Computed values

DFT (r2SCAN) predicts that orthorhombic Ga2SrB2O7 [Cmcm] has a percent change of axes for 1 percent of volume (a) of 0.28, a percent change of axes for 1 percent of volume (b) of 0.21 and a percent change of axes for 1 percent of volume (c) of 0.51.
DFT (r2SCAN) predicts that tetragonal WCaO4 has a percent change of axes for 1 percent of volume (a) of 0.30 and a percent change of axes for 1 percent of volume (c) of 0.40.